Calculations on Fe cluster with 2 atoms on Ta(110) (most stable flat-lying geometry) with r2SCAN+rVV10 yield a shortest Fe-Fe bond length in the cluster of 2.57 Å, a closest contact with a surface Ta atom of 2.45 Å, a Bader charge transfer from the cluster to the support (positive when the cluster loses electrons) of -0.66 e, a net spin magnetization of the cluster by Hirshfeld partitioning of 5.6 μ_B and a cluster adhesion energy referenced to the unrelaxed gas-phase cluster in its supported shape (positive means bound) of 7.28 eV.

With r2SCAN+rVV10, we obtain for a 2-atom Fe cluster on bare MgO(100) (lowest flat-lying form) a shortest Fe-Fe bond length in the cluster of 2.16 Å, a closest contact with a surface O atom of 1.92 Å, a Bader charge transfer from the cluster to the support (positive when the cluster loses electrons) of -0.15 e, a net spin magnetization of the cluster by Hirshfeld partitioning of 6.0 μ_B and a cluster adhesion energy referenced to the unrelaxed gas-phase cluster in its supported shape (positive means bound) of 2.14 eV.

Calculations on a 6-atom Fe cluster on the β-Si₃N₄(101̄0) surface terminated by 4.5 NH₂ and 4.5 NH per nm² (most stable flat-lying geometry) with r2SCAN+rVV10 (remark: the flat form isn't level) yield a shortest Fe-Fe bond length in the cluster of 2.27 Å, a closest contact with a surface N atom of 2.11 Å, a Bader charge transfer from the cluster to the support (positive when the cluster loses electrons) of 0.12 e, a net spin magnetization of the cluster by Hirshfeld partitioning of 19.7 μ_B and a cluster adhesion energy referenced to the unrelaxed gas-phase cluster in its supported shape (positive means bound) of 3.07 eV.

With r2SCAN+rVV10, we obtain for 4-atom iron nucleus on α-cristobalite SiO₂(101) bearing 4.9 single (non-geminal) silanols per nm² (most stable flat-lying geometry) (remark: may include a change of the surface itself) a shortest Fe-Fe bond length in the cluster of 2.27 Å, a closest contact with a surface O atom of 2.11 Å, a Bader charge transfer from the cluster to the support (positive when the cluster loses electrons) of 0.19 e, a net spin magnetization of the cluster by Hirshfeld partitioning of 13.8 μ_B and a cluster adhesion energy referenced to the unrelaxed gas-phase cluster in its supported shape (positive means bound) of 1.32 eV.

With r2SCAN+rVV10, we obtain for a 6-atom Fe cluster on TiN(111) capped by 1 ML NH occupying the N sites of the following layer (lowest-energy 3D or upright configuration) (remark: an idealized termination) a shortest Fe-Fe bond length in the cluster of 2.30 Å, a closest contact with a surface N atom of 2.07 Å, a Bader charge transfer from the cluster to the support (positive when the cluster loses electrons) of 1.54 e, a net spin magnetization of the cluster by Hirshfeld partitioning of 19.5 μ_B and a cluster adhesion energy referenced to the unrelaxed gas-phase cluster in its supported shape (positive means bound) of 4.14 eV.

Calculations on Fe_5 cluster on 1L-MoSe₂ (lowest-energy 3D or upright configuration) with r2SCAN+rVV10 yield a shortest Fe-Fe bond length in the cluster of 2.31 Å, a closest contact with a surface Se atom of 2.40 Å, a Bader charge transfer from the cluster to the support (positive when the cluster loses electrons) of 0.92 e, a net spin magnetization of the cluster by Hirshfeld partitioning of 15.8 μ_B and a cluster adhesion energy referenced to the unrelaxed gas-phase cluster in its supported shape (positive means bound) of 2.58 eV.